Computed values

Within r²SCAN, NaY2CuS4 (R3m) is found to have a magnetic moment per atom of 0.0 μB per atom.

Within r²SCAN, tetragonal Zr4GaP (#97) is found to have an average volume per atom of 19 Å^3/atom.

orthorhombic GdRh3Si2 (#74) was studied in r²SCAN, where its max. atomic moment equals 7.07 μ_B, its magnetic polarization J equals 0.87 T, its absolute spin polarisation at the Fermi level equals 3 % and its energetic preference for ferromagnetism over the lowest-lying alternative ordering equals 7 meV per magnetic atom.

Within GGA-PBE, KIF4 (I4/mcm) is found to have an average volume per atom of 21 Å^3/atom.

Al5CrO8(OH)2 (P1) was studied in r²SCAN+U, where its formation energy equals -2.9 eV per atom.

Within r²SCAN, cubic Ti4Fe3Cu (#229) is found to have a magnetic moment per atom of 0.1 μB per atom.

LiMoO2 (P-1) was studied in r²SCAN, where its crystallographic density Dx equals 6.09 g/cm3, its energy relative to competing phases equals -32 meV per atom and its cohesive energy equals 5.33 eV per atom.

CaUMoO6 (P-1) was studied in r²SCAN+U, where its average volume per atom equals 13 Å^3/atom.

Within r²SCAN+U, orthorhombic MnGeO4 (#31) is found to have a magnetic moment per atom of 0.0 μB per atom.

Within r²SCAN, cubic NaSr2MnH6 (#225) is found to have an average volume per atom of 11 Å^3/atom.

Li4Mo3O8 (Cm) was studied in r²SCAN, where its average volume per atom equals 10 Å^3/atom.

hexagonal LuAuO2 (#194) was studied in GGA-PBE, where its magnetic moment per atom equals 0.0 μB per atom.